At the PBEsol level, hexagonal HfScNbB6 (P-6m2, No. 187) shows a bulk modulus K of 260 GPa. At the r2SCAN+D3(BJ) level, monoclinic Zr2TaSe2S3Te (Cm, No. 8) shows a bulk modulus K of 34 GPa. At the SevenNet-0 (machine-learned potential) level, tetragonal SrPt2CuGa (I-4m2, No. 119) shows a bulk modulus K of 95 GPa. According to PBEsol, Ga2Al3P3Sb2 (Imm2) has a bulk modulus K of 69 GPa.